Simulation summary

Compound, Case, Theory, Remark, Result
gas-phase reaction Ag(hfac)(thf) → Ag(hfac) + THF, "hfac: hexafluoroacetylacetonato, thf: tetrahydrofuran", ωB97M(2)//PBE0-D3(BJ), not checked against measurements, bond dissociation enthalpy at 298 K 82.7 kJ/mol
the gas-phase reaction Si(NMe2)3(iPr-amd) → Si(NMe2)3 + iPr-amd, "iPr-amd: N,N'-diisopropylacetamidinato", ωB97M(2)//PBE0-D3(BJ), not checked against measurements, bond dissociation enthalpy at 298 K 410.5 kJ/mol
gas-phase reaction NbO(NMe2)3 → NbO(NMe2)2 + NMe2, -, ωB97M-V//PBE0-D3(BJ), not checked against measurements, bond dissociation enthalpy at 298 K 344.6 kJ/mol; Gibbs energy of reaction at 298 K and 1 bar 287 kJ/mol; Gibbs energy of reaction at 500 K and 1 bar 247 kJ/mol; Gibbs energy of reaction at 700 K and 1 bar 208 kJ/mol
gas-phase reaction SbMeCl2 → SbCl2 + Me, -, PBE0-D3(BJ), -, bond dissociation enthalpy at 298 K 243.3 kJ/mol; reaction entropy at 298 K and 1 bar 152 J/(mol K)
gas-phase reaction GeMe3F → GeMe3 + F, -, PBE0-D3(BJ), -, bond dissociation enthalpy at 298 K 545.0 kJ/mol; reaction entropy at 298 K and 1 bar 141 J/(mol K)
gas-phase reaction Ge(OH)2 → Ge(OH) + OH, -, PBE0-D3(BJ), not checked against measurements, bond dissociation enthalpy at 298 K 433.2 kJ/mol; reaction entropy at 298 K and 1 bar 151 J/(mol K)
gas-phase reaction V(NiPr2)4 → V(NiPr2)3 + NiPr2, -, ωB97M-V//PBE0-D3(BJ), not checked against measurements, bond dissociation enthalpy at 298 K 189.1 kJ/mol; Gibbs energy of reaction at 298 K and 1 bar 115 kJ/mol; Gibbs energy of reaction at 500 K and 1 bar 67 kJ/mol; Gibbs energy of reaction at 700 K and 1 bar 20 kJ/mol
the gas-phase reaction Mn(hfac)2 → Mn(hfac) + hfac, hfac: hexafluoroacetylacetonato, ωB97M(2)//PBE0-D3(BJ), not checked against measurements, bond dissociation enthalpy at 298 K 465.5 kJ/mol